Calculated properties

optB88-vdW on rev-vdW-DF2 geometries gives an ordered monolayer of the sulfonic acid C8H18O3S (R-SO3H → RSO3* + H*, R = octyl, H* on a surface anion) on uncoated rutile-phase TiO2(110) (5.23 molecules per square nanometre, with 2 in the computational cell) (remark: not checked against measurements; sensitive to the slab's thickness; not every molecule is bonded to the surface; protons moved, so the layer isn't quite the equation's product) a reaction energy per molecule relative to the uncoated surface and gas-phase molecules (negative = favorable) of -2.50 eV.
DD-r2SCAN predicts that the Ag–H complex (Ag_{Si}–H_{i}) in diamond cubic elemental silicon (space group Fd-3m) (ground-state configuration in each charge state) (remark: the spin is unsure) has a relaxation volume in charge state 0 of 13.8 Å³, a rate of change of formation energy with (001) in-plane biaxial tensile strain at charge 0 of -108 meV/%, a strain derivative of the defect formation energy for uniaxial stress along [110] (tensile strain positive), charge state 0, minimum over defect orientations of -72 meV/% and a maximum ∂E_form/∂ε over orientations, uniaxial tension along [110] with lateral relaxation, charge state 0 of -29 meV/%.
B3LYP-D4/C-PCM predicts that the third transition state in the aqueous cleavage of the Si-N bond of Si(NH2)2(OH)-N(SiH3)2 (a cluster model of silicon nitride) by two HF (3 further explicit waters, etchant at 1 mol/L, its parts already together, associative path; at this point: Si-F forms) has a Si–N(leaving group) distance of 1.746 Å, an imag. freq. (abs. value) of 88 cm^-1, a bond-forming Si–F distance of 2.652 Å and an angle between the forming bond and the leaving-group bond of 172 deg.
RPBE ΔSCF on r2SCAN+rVV10 geometries predicts that a surface Ti atom (bonded to 2 H and 9 Ti, and to 2 C of the adsorbate; 0.5 Å above the adsorbate-free surface's top heavy atom) beside reacted SiMe3(NHSiMe3) (split into C6H12NSi2 (on Ti) and 7 × H (on Ti)) on bare Ti(0001) (coverage 0.84 per nm²) (remark: its lab check passed, but had no case like this; other products may be lower) has a binding energy of the Ti 2p3/2 photoemission line (zero at the Fermi level, calibrated using one measured line) of 454.06 eV and a ΔEB(Ti 2p3/2) relative to the substrate line of 0.32 eV.
r²SCAN gives an additional iridium atom in the amorphous SrTiO3 matrix (charge state q = 0, lowest-energy site per supercell, averaged over supercells) (remark: this method missed its lab check; a learned potential made the glass) a minimum interatomic distance to Ir of 1.94 Å.
r²SCAN gives missing N atom near the interface of an Al2SiO5 film on GaN(0001) (6.2 Å into the GaN from interface 2, the N face, (000-1), of GaN against Al2SiO5, total charge +2, reaction: H in the N vacancy → the vacancy + H on a nearby anion) (remark: one path at one site in one model; the products have a lower arrangement; not checked against measurements) an activation energy for the reverse reaction, Ea,r of 0.81 eV and a ΔE_rxn of 1.44 eV.
r2SCAN-D4/SMD//B3LYP-D4 gives the attack of aqueous F⁻, accompanied by NH4⁺, on SiGe (modeled by the Ge(OH)3-SiH3 cluster) with rupture of the Ge–Si bond (explicit solvation by 3 extra waters, 1 molar etchant in preassociated form, associative channel) (remark: this method missed its lab check; the change with temperature is unreliable; ωB97M-V's barriers for Ge and SiGe are far above those from measured etch rates) a log10 of the per-bond transition state theory rate in s⁻¹ at 80 °C with 1 M preformed etchant complex of -10.2.
RPBE on rescaled r2SCAN geometries predicts that a free-standing 1.84 nm thick (10-10) film of Al3Cu2 (space group P-3m1) (16-layer slab, Al-terminated on both sides) (remark: this method missed its lab check on elements' work functions) has a workfunction ϕ of 4.26 eV.
r²SCAN gives C in place of Si at the coincidence-lattice heterointerface of C54 TiSi2(001) and N-terminated TiN(111) (1 solute per 1.38 nm², 7:19 surface-cell coincidence, twist 4.2°, TiN strain -3.1% and -3.6%, axes set so that a < b < c) (remark: not checked against measurements; an idealized interface, with no sites tried inside the TiN; the host has moments that may be an artifact; the conductor would break within itself first; the fracture surfaces are metastable) a free-surface segregation energy from its most stable form, off the lattice sites beside an empty Si site, in bulk TiSi2 (negative if bound) (solute on the TiSi2 fracture surface) of -3.10 eV.
B2GP-PLYP-D3(BJ)//ωB97X-D3(BJ) predicts that the gas-phase dissociative ionization e⁻ + GeCl3(hfac) → GeCl3⁺ + hfac + 2 e⁻ (hfac: hexafluoroacetylacetonato) (remark: not checked against measurements) has a thermodynamic threshold (T = 0 K) of 11.65 eV.
r²SCAN gives Cu solute atom in the Σ9 (114)/[1-10] symmetric tilt GB of face-centred cubic Ir (solute on the Ir site 1.6 Å away from the interface plane, boundary area of 1.25 nm² per solute atom) (remark: this method missed its lab check) an E_seg relative to a substitutional site in bulk Ir (negative if bound) of -0.30 eV.
LAK on r2SCAN geometries predicts that a Zn atom (bonded to 4 O; 3.78 Å from the defect) at an O vacancy holding one H (charge -1; as H on metal; the missing O was bonded to 1 Ga and 2 Zn; nearest metals Zn at 1.5 Å, Ga at 1.6 Å, Zn at 1.9 Å, Ga at 3.2 Å and Zn at 3.2 Å) in amorphous Ga-Zn mixed oxide with a molar Ga-to-Zn ratio of 1:2 (remark: such values missed their lab check; a learned potential made the glass; metals trap two of the electrons, and in HSE06 such forms are almost never as stable as charge +1) has a ⁶⁷Zn quadrupole coupling C_Q (eQV_zz/h) of 20.0 MHz.
ωB97M-V/SMD//B3LYP-D4 predicts that the aqueous oxidation of the Si-Si bond of SiF2-Si on an edge of a ten-atom cage cut from silicon and capped with H, as on a (100) face (a cluster model of silicon) by peracetic acid with HF (3 further explicit waters, etchant at 1 mol/L, its parts already together, multistep oxidation) (remark: this method missed its lab check) has a largest free energy barrier at 25 °C measured from the reactants or any preceding minimum of 57.8 kJ/mol and a log10 of the per-bond transition state theory rate in s⁻¹ at 25 °C with 1 M preformed etchant complex of 2.7.
BEEF-vdW on rev-vdW-DF2 geometries predicts that an ordered monolayer of the phosphonic acid C12H27O3P (R-PO(OH)2 → RPO3* + H2, R = dodecyl) on clean Rh(111) single-crystal surface (remark: this kind of calculation missed its lab check) has a most favourable monolayer density in terms of energy per molecule (of 3.22, 4.02 and 4.6) of 4.02 molecules/nm².
r²SCAN predicts that the O-O pair (O off-centre on a vacant Ni site) in nickel monosilicide (space group Pnma) (MnP type structure, 96-site supercell, 2.24 Å apart, on lattice sites 3.85 Å apart, sharing 2 host neighbours, each O beside 3 Si) (remark: not checked against measurements; may include binding to the vacancy beside O) has an Eb (positive if bound) of 0.510 eV.
GGA-PBEsol gives the band of the O-H stretch of weakly hydrogen-bonded OH bonded to Si (the lower in wavenumber of 2 such; one mode per cell) at the reacting site before the step O-HfI3* + H2O → O-HfI2(OH)* + HI (earlier: HfI4 binds at O-H and loses I as HI) on (101) surface of α-cristobalite SiO2 with 4.9 Q³ silanols/nm² (A_cell = 1.6 nm²) (remark: not checked against measurements) a surface-normal component of the infrared intensity per cell of 230 km/mol.
r2SCAN molecular dynamics predicts that the recoil ejection of AlO from the surface of O/Al(110) at a coverage of 2.2 atoms/nm² (AlO incl. shared ligands, outward surface-normal recoil of 8.59 eV (one trajectory), 6 Al-Al, 1 Al-O, 2 O-Al surface bonds, Al 1.29 Å below the top atom, 0.90 nm² cell, 0 K, fragment: kicked atoms plus attached ligands, detached ones removed) has a kinetic energy of the departing fragment along the surface normal at t = 108.7 fs of 0.04 eV, a kinetic energy of the departing fragment along the surface normal at t = 147.5 fs of 0.43 eV, a kinetic energy of the departing fragment along the surface normal at t = 150.5 fs of 0.42 eV, a kinetic energy of the departing fragment along the surface normal at t = 153.5 fs of 0.40 eV and a kinetic energy of the departing fragment along the surface normal at t = 156.5 fs of 0.39 eV.
r2SCAN molecular dynamics gives one impact of a neutral 25 eV Ar atom on bare MgO(100) (incident along the normal, aimed at a point 0.1 Å from the highest atom, which is O, on a line that passes 0.09 Å from O at the top and 0.10 Å from Mg 2.1 Å below the top, slab at 0 K, depths below the host's highest atom, negative above it) (remark: the total energy wasn't well conserved; one trajectory, not a mean) a slab KE at t = 59.8 fs of 8.16 eV, a slab KE at t = 81.1 fs of 8.99 eV, a slab KE at t = 98.6 fs of 9.33 eV, a slab KE at t = 116.4 fs of 11.28 eV, a slab KE at t = 131.4 fs of 10.86 eV and a slab KE at t = 146.4 fs of 9.72 eV.
LAK on r2SCAN geometries predicts that an O atom (bonded to 3 Ga; 1.35 Å from the defect) at an O vacancy with two H 4.2 and 7.2 Å away (charge +2; as one H on metal and a hydroxyl; the missing O was bonded to 3 Ga; the metals nearest to the vacant site are Ga at 1.9 Å, Ga at 2.2 Å, Ga at 2.3 Å, Ga at 3.0 Å and Ga at 3.0 Å) in amorphous In-Ga oxide (In:Ga = 1:5) (remark: such values missed their lab check; a learned potential made the glass) has a ¹⁷O NMR quadrupolar coupling parameter C_Q of 4.59 MHz.
rev-vdW-DF2 gives AlI3 adsorbate on Al/Ni-terminated NiAl(110) with a preadsorbed Me-amd density of 3.0 nm⁻² (1.64 nm² cell, Me-amd: N,N'-dimethylacetamidinate) (remark: this method missed its lab check on clean surfaces; a pose with a barely broken bond is lower; an adsorbed state may be short-lived; it may split as it lands; the clean surface's cell may differ in width; it binds differently on the clean surface) a weakening of adsorption relative to the clean surface (positive if weaker) of 1.51 eV.
r2SCAN+rVV10 gives the reaction N-H* + MoO2Cl2 → N-MoO2Cl* + HCl (first ligand exchange) on TaN(0001) (θ phase), NH-terminated with every next-layer N site filled by NH (lateral cell area of 0.89 nm²) (remark: this method missed its lab check on barriers; a higher saddle may lie on the way; a lower path may exist; its electronic state is in doubt) an energy of the transition state above the separated reactants of 0.04 eV.
HSE gives the La–Sn complex (La_{Hf}–Sn_{Hf}) in monoclinic hafnium(IV) oxide (space group P21/c) (charge 0, spin 1/2, about C1 symmetry, nucleus: Hf with 7 O at 2.03 to 2.21 Å, 2.18 Å from the atom with the most spin) an atomic spin population (Voronoi partitioning) of -0.006 electrons, a p-projected spin magnetization within the atom's PAW sphere of -0.001 electrons and a Nd↑ − Nd↓ in the atom's PAW sphere of -0.006 electrons.
PBEsol on r2SCAN+rVV10 geometries gives a periodic anatase TiO2/GeO2 (001) heterostructure (5/1 periodicity in cation planes, stress-free I-4m2 structure, ideal anatase frame with a ≤ b) (remark: not checked against measurements) an a-axis Born effective charge averaged over the Ti atoms of 6.43 e, a site-averaged b-axis Born effective charge of titanium of 6.43 e, a mean Born effective charge Z*cc of Ti of 5.44 e, an a-axis Born effective charge averaged over the Ge atoms of 4.26 e, a site-averaged b-axis Born effective charge of germanium of 4.26 e and a mean Born effective charge Z*cc of Ge of 4.77 e.
r2SCAN+rVV10 gives the reaction Zn-O + HBr → Zn-Br + H-O of one molecule with one Zn-O bond in vitreous InGaZnO4 (at one 2.01 Å bond picked as typical, with the attacked Zn bonded to 4 O, and the leaving O to 2 Zn and 2 In at angles of 107°, 118° and 127° to the bond, before the molecule comes) (remark: a learned potential made the glass) an attacked-Zn Bader charge of 1.27 e and a Bader charge q(O) of the leaving atom of -1.28 e.
r2SCAN+rVV10 gives O3 on Ge(110) whose top Ge atoms each carry one H (adsorbed without dissociation, 0.74/nm²) (remark: not checked against measurements; the gap nearly closes, so it's sensitive to the cell and method; at best metastable, as a reacted form is lower in r2SCAN+rVV10) a binding energy to the surface (negative if bound) of -0.39 eV.
rev-vdW-DF2 gives the reaction Cu(hfac)(vtms)(g) + 7/6 [AlH(CH3)2]3(g) → CuAl2(s) + Al(hfac)(CH3)2(g) + 1/2 Al(CH3)3(g) + vtms(g) + 7/2 CH4(g) (hfac: hexafluoroacetylacetonate, vtms: vinyltrimethylsilane, SiC5H12) (remark: this method missed its lab check, putting depositions too far uphill) an electronic energy of reaction of -3.34 eV, a reaction free energy at 200 °C with each gas at 1 bar of -5.45 eV, a reaction free energy at 300 °C with each gas at 1 bar of -5.91 eV and a reaction free energy at 400 °C with each gas at 1 bar of -6.35 eV.
r2SCAN+rVV10 gives one Ne atom in vitreous SnO2 (most stable site in a single supercell, center 1.88 Å from the nearest unperturbed host atom, shortest guest–host distance d(Ne–O) = 2.38 Å, static) (remark: a learned potential made the glass) a net charge on the Ne atom by Bader partitioning of -0.05 e, a displacement of the most displaced atom of the amorphous host of 0.56 Å and a glass deformation energy E_def of 0.30 eV.
harmonic transition-state theory on RPBE//rev-vdW-DF2 gives the reaction Si2H6* + Cl* → SiH3SiH2* + HCl* on Si-terminated Mo3Si(110) precovered with 8.9 Cl per nm² (1.35 nm² cell) (remark: an adsorbed state may be short-lived; the layer rearranges into a higher form than its reference, and a lower one may exist; the barrier may be too high, as the path starts above the reactants' lowest state; the surface itself rearranges) a 200 °C forward rate constant per site at unit coverages, log10(k/s⁻¹) of -16.4, a 300 °C forward rate constant per site at unit coverages, log10(k/s⁻¹) of -11.7 and a 400 °C forward rate constant per site at unit coverages, log10(k/s⁻¹) of -8.4.
r²SCAN predicts that the Mg–H complex (Mg_{Al}–H_{i}) in alpha-aluminum(III) oxide (total magnetic moment 0 μB for q = 0 and 1 μB for q = -1, metastable configuration at q = 0) (remark: one charge is never the lowest (negative U); this method missed its lab check) has a charge-state transition level (−1/0) referenced to the VBM of 5.39 eV and a charge-state transition level (−1/0) under the CBM of 1.76 eV.
r2SCAN+rVV10 predicts that a bilayer of boron phosphide on MoSSe (S-Mo-Se from the bottom) in AbA Bc stacking (sites lettered from the bottom, anions in capitals, strained to a common lattice) (remark: not checked against measurements) has a spacing of the atomic planes bounding the van der Waals gap of 3.456 Å, a change in electrostatic potential from the bottom vacuum to the top vacuum of 867.7 mV, an interlayer shear mode (SM) frequency for rigid layers of 28.4 cm^-1, a rigid-layer breathing mode frequency of 55.4 cm^-1 and an interlayer charge transfer (electrons moved from the lower to the upper layer) of -5.71 ×10¹² cm⁻².
binary-encounter-Bethe (BEB) theory on Hartree-Fock orbitals with an ωB97M-V threshold gives gaseous Cu(nacnac)(CNMe) (name: (N,N'-dimethyl-2,4-pentanediiminato)(methyl isocyanide)copper) (remark: not checked against measurements) a total electron impact ionisation cross-section at 50 eV of 27.3 Å², a total electron impact ionisation cross-section at 70 eV of 29.7 Å², a total electron impact ionisation cross-section at 100 eV of 29.7 Å², a total electron impact ionisation cross-section at 200 eV of 24.8 Å², a total electron impact ionisation cross-section at 500 eV of 15.4 Å² and a total electron impact ionisation cross-section at 1000 eV of 9.55 Å².
ωB97M-V/C-PCM//B3LYP-D4 gives the aqueous cleavage of the Ga-As bond of Ga(OH)2(H2O)-AsH2 (a cluster model of GaAs) by HF (4 further explicit waters, etchant at 1 mol/L, a path on which the metal first binds the new group) (remark: this method missed its lab check; in ωB97M-V/SMD it lies below a neighboring minimum, so is no barrier from that side; includes the metal's uptake of water; the metal may hold too few waters) a ΔG(TS3, Ga–As cleavage) vs. separated reactants at 25 °C of -2.3 kJ/mol.